Calculated properties

When an O atom (in HO2; bonded to H and O) of the adsorbed product of the step OH* + H2O2 → OOH* + H2O on (010)-oriented β-Ga2O3 with a hydroxylated surface (terminal OH: 5.8 × 10¹⁴ cm⁻², bridging OH: 5.8 × 10¹⁴ cm⁻²) (areal coverage of 0.73 per square nanometer) is calculated with HSE06 ΔSCF on r2SCAN+rVV10 geometries (remark: its lab check passed, but had no case like this; the product may have lower forms; less sure, as electrons probably drifted into a level that the hole pulls down), the core-level O 1s binding energy (from the vacuum level of the adsorbate-free surface, calibrated to one measured line) is 538.81 eV and the core-level O 1s binding-energy shift (relative to the substrate's own line) is 3.06 eV.
When an O atom (bonded to C; one of 3 alike) of intact adsorbed Cr(CO)6 on clean Ru(0001) (areal coverage of 0.99 per square nanometer) is calculated with r2SCAN ΔSCF on r2SCAN+rVV10 geometries (remark: its lab check passed, but had no case like this; at best metastable, as a reacted form is lower; a charge-transfer final state, so the main line may lie higher), the core-level O 1s binding energy (from the Fermi level, calibrated to one measured line) is 532.79 eV.
We ran HSE06 ΔSCF on r2SCAN+rVV10 geometries on a surface O atom (bonded to H and Hf, and to Hf of the adsorbate; accepting an H bond from O, donating an H bond to O; 2.5 Å below the adsorbate-free surface's top heavy atom; one of 2 alike) beside the adsorbed product of the step O-H* + O-Hf(NMe2)3* → (O)2Hf(NMe2)2* + HNMe2 (earlier: Hf(NMe2)4 binds at O-H and loses NMe2 as HNMe2) on a-HfO2 functionalized with OH at 6.7 groups/nm² (areal coverage of 0.84 per square nanometer) (remark: its lab check passed, but had no case like this; one small patch, and a learned potential made the glass; the product may have lower forms) and found that its core-level O 1s binding energy (from the vacuum level of the adsorbate-free surface, calibrated to one measured line) is 535.89 eV and its core-level O 1s binding-energy shift (relative to the substrate's own line) is 1.54 eV.
When an O atom (bonded to C, and to Al of the surface) of intact adsorbed W(CO)6 on F-terminated amorphous Al2O3 (7.2 F nm⁻²) (areal coverage of 0.90 per square nanometer) is calculated with HSE06 ΔSCF on r2SCAN+rVV10 geometries (remark: its lab check passed, but had no case like this; one small patch, and a learned potential made the glass; the surface is metastable, as it has a lower form), the core-level O 1s binding energy (from the vacuum level of the adsorbate-free surface, calibrated to one measured line) is 540.32 eV and the core-level O 1s binding-energy shift (relative to the substrate's own line) is 2.60 eV.